Formula & Symmetry & Functional & Enthalpy of mixing ΔH_mix from the R-3m end members ScInSe2 and YInSe2 [meV atom⁻¹] \\
\hline
In3Sc2YSe6 & C2/m & r²SCAN50 & 5.700 \\